## MoO3 cluster model MoO2(OH)-OMoO2OH in the intermediate state of its Mo–O bond-breaking reaction with H2PO4⁻ in water, 3 further explicit waters, etchant at 1 mol/L, a path on which the metal first binds the new group; at this point: with the bond whole and a new group other than water on the metal
B3LYP-D4/C-PCM results
d(Mo–O) for the bond to the leaving group: 1.897 Å

## gaseous Mo(O)Et⁻, triplet, anion of: ethyloxomolybdenum
ωB97X-D3(BJ) results
remark: a ground state's spin is unsure
r(Mo-O): 1.689 Å
centre-to-ligand Mo–C distance: 2.145 Å
C-Mo-O bond angle: 125 degrees

## gaseous MoOF3
PBE0-D3(BJ) results
Mo-O bond length (central atom to ligand): 1.646 Å
Mo-F bond length (central atom to ligand): 1.850 Å
q_IAO of the central Mo: 1.93 e
Q_Bader of the central Mo: 2.64 e

## gaseous MoO(NH2)⁻, triplet, anion of: amidooxomolybdenum
ωB97X-D3(BJ) results
r(Mo-O): 1.699 Å
r(Mo-N): 1.987 Å
N-Mo-O bond angle: 136 degrees

## gaseous Mo(OMe)3⁻, triplet, anion of: trimethoxomolybdenum
ωB97X-D3(BJ) results
centre-to-ligand Mo–O distance: 1.936 Å
∠O–Mo–O: 120 degrees

## gaseous Mo(OH)3⁻, triplet, anion of: trihydroxomolybdenum
ωB97X-D3(BJ) results
centre-to-ligand Mo–O distance: 1.934 Å
∠O–Mo–O: 120 degrees

## gaseous MoO2F2⁻, doublet, anion of: difluorodioxomolybdenum
ωB97X-D3(BJ) results
centre-to-ligand Mo–O distance: 1.708 Å
centre-to-ligand Mo–F distance: 1.939 Å
∠F–Mo–F: 88 degrees
F-Mo-O bond angle: 112 degrees
∠O–Mo–O: 116 degrees

## gaseous MoO2Cl2
PBE0-D3(BJ) results
Mo-O bond length (central atom to ligand): 1.660 Å
Mo-Cl bond length (central atom to ligand): 2.246 Å
q_IAO of the central Mo: 1.57 e
Q_Bader of the central Mo: 2.49 e

## the transition state of the gas-phase reaction MoOCl4 + HOSiH2OSiH2OH → MoO(OSiH2OSiH2OH)Cl3 + HCl, singlet path; path: proton relay through the neighboring OH; second reactant: a molecular model of a pair of neighbouring silanols; surface modeled: silica
ωB97X-D3(BJ) results
distance between the Mo and O atoms of the bond being made: 2.04 Å
Mo–O Mayer bond order (forming bond): 0.55
distance between the H and Cl atoms of the bond being made: 1.85 Å
H–Cl Mayer bond order (forming bond): 0.28
distance between the H and O atoms of the bond being made: 1.10 Å
H–O Mayer bond order (forming bond): 0.68

## gas-phase silylation MoO2(acac)2 + SiH4 → MoO2(SiH3)(acac) + Hacac, Hacac: acetylacetone (enol), acac: acetylacetonate
ωB97X-D3(BJ) results
bond length r(Mo–O) (reactant 1, reacting bond): 2.00 Å
Mayer bond order (MBO) of the reactive Mo–O bond in the first reactant: 0.95
Mo Hirshfeld charge (first reactant): 0.93 e
second reactant's reacting H–Si bond length: 1.48 Å
H-Si Mayer BO (reacting bond, reactant 2): 0.96

## gaseous MoOBr4
PBE0-D3(BJ) results
Mo-O bond length (central atom to ligand): 1.633 Å
Mo-Br bond length (central atom to ligand): 2.439 Å
q_IAO of the central Mo: 1.30 e
Q_Bader of the central Mo: 2.18 e

## gas-phase reaction MoH2Cp2 + HOSiH2OSiH2OH → MoH(OSiH2OSiH2OH)Cp2 + H2, second reactant: a molecular model of a pair of neighbouring silanols; surface modeled: silica
ωB97X-D3(BJ) results
r(Mo–O) for the bond formed in the first product: 2.07 Å
Mayer bond index for the Mo-O bond formed in the first product: 0.56
first product's Hirshfeld charge on molybdenum: 0.51 e
new H-H bond length (product 2): 0.76 Å
Mayer bond order between the two newly bonded H atoms of the second product: 1.00